Within PBEsol ΔSCF on r2SCAN+rVV10 geometries, a Si atom (in C2H6Si; bonded to 2 C, and to O of the surface) of the adsorbed product of the step O-SiMe2(NMe2)* + H → O-SiMe2* + HNMe2 (earlier: SiMe2(NMe2)2 binds at O-H and loses NMe2 as HNMe2) on α-cristobalite SiO2(101) surface with 4.9 single silanol groups per nm² (adsorbate coverage of 0.61 per nm²) (remark: its lab check passed, but had no case like this; the product may have lower forms) is found to have a Si 2p3/2 core-electron binding energy (CEBE) from the adsorbate-free substrate's vacuum level on a scale anchored to one measured line of 106.95 eV and a ΔBE(Si 2p3/2) vs. the substrate peak of -1.45 eV.
Within PBEsol ΔSCF on r2SCAN+rVV10 geometries, a surface Si atom (bonded to 4 Ni and Si, and to Al of the adsorbate; 0.1 Å above the adsorbate-free surface's top heavy atom) beside reacted AlMe2Cl (split into CH3AlCl (on Ni and Si) and CH3 (on Si)) on pristine NiSi(010) in the Pnma setting with b as the smallest lattice parameter (adsorbate coverage of 0.89 per nm²) (remark: its lab check passed, but had no case like this; the thin slab distorts; the surface is metastable, as it has a lower form; other products may be lower) is found to have a Si 2p3/2 binding energy (referenced to the Fermi level, calibrated to one measured line) of 99.10 eV and a ΔBE(Si 2p3/2) vs. the substrate peak of -0.67 eV.
A surface Si atom (bonded to 3 Si, and to Cl of the adsorbate; 1.8 Å below the adsorbate-free surface's top heavy atom) beside reacted Cl2 (split into Cl (on Si) and Cl (with no bond to the surface)) on NH2/H-terminated Si(100)-(2×1) (one of each per dimer, all NH2 on the same side of the dimer row) (adsorbate coverage of 0.85 per nm²) was studied in PBEsol ΔSCF on r2SCAN+rVV10 geometries (remark: other products may be lower), where its Si 2p3/2 core-electron binding energy (CEBE) from the adsorbate-free substrate's vacuum level on a scale anchored to one measured line equals 104.16 eV and its ΔBE(Si 2p3/2) vs. the substrate peak equals 0.77 eV.
Within PBEsol ΔSCF on r2SCAN+rVV10 geometries, a surface Si atom (bonded to 3 Co, and to N of the adsorbate; 0.2 Å above the adsorbate-free surface's top heavy atom) beside intact adsorbed trisilylamine on pristine CoSi2(111) terminated by a complete Si–Co–Si triple layer (adsorbate coverage of 0.91 per nm²) (remark: its lab check passed, but had no case like this; at best metastable, as a reacted form is lower) is found to have a Si 2p3/2 binding energy (referenced to the Fermi level, calibrated to one measured line) of 99.62 eV and a ΔBE(Si 2p3/2) vs. the substrate peak of 0.04 eV.